transition-state theory on r2SCAN+rVV10 predicts that the reaction O-H* + ZnEt2 → O-ZnEt* + C2H6 (ZnEt2 = diethylzinc) on amorphous HfO2 with 6.7 OH per nm² (1.19 nm² cell, gas at 10 Pa) (remark: not checked against measurements; one patch of a glass that a learned potential made) has an Arrhenius activation energy for desorption of the gaseous product at 250 °C of 0.20 eV, a log10 of the product desorption prefactor in s⁻¹ (250 °C) of 14.6 and a 250 °C desorption rate constant of the gaseous product, as log10(k/s⁻¹) of 12.6.

transition-state theory on r2SCAN+rVV10 predicts that the reaction Co(C5H5)* + H2 → CoH* + CpH on a-SiO2/O-Co(C5H5)* with 4.1 OH nm⁻², formed via O-H* + CoCp2 → O-Co(C5H5)* + CpH (1.45 nm² cell, gas at 10 Pa) (remark: not checked against measurements; one patch of a glass that a learned potential made; the precursor's own reaction is doubtful; the slab has a lower form) has an Arrhenius activation energy for desorption of the gaseous product at 250 °C of 1.86 eV, a log10 of the product desorption prefactor in s⁻¹ (250 °C) of 18.6 and a 250 °C desorption rate constant of the gaseous product, as log10(k/s⁻¹) of 0.6.